DFT results

Formula, System, Functional, Remark, "Log10 of the rate of crossing the barrier in s⁻¹ (from the gas at 1 Torr, per free site, 150 °C)", "Log10 of the rate of crossing the barrier in s⁻¹ (from the gas at 1 Torr, per free site, 250 °C)", "Log10 of the rate of crossing the barrier in s⁻¹ (from the gas at 1 Torr, per free site, 350 °C)", "Log10 of the rate constant of crossing the barrier in s⁻¹ (from the adsorbed state, 150 °C)", "Log10 of the rate constant of crossing the barrier in s⁻¹ (from the adsorbed state, 250 °C)", "Log10 of the rate constant of crossing the barrier in s⁻¹ (from the adsorbed state, 350 °C)"
amorphous SiO2 with 4.1 F per nm², "ligand transfer F* + NbCl5 → Cl* + NbFCl4, which hands Cl to a top Si atom (originally bonded to 3 O and 1 F), 1.45 nm² cell", transition-state theory on r²SCAN+rVV10, "this method missed its lab check on barriers; one patch of a glass that a learned potential made; the surface is metastable, as it has a lower form", -7.9, -6.4, -5.4, -3.3, -0.4, 1.5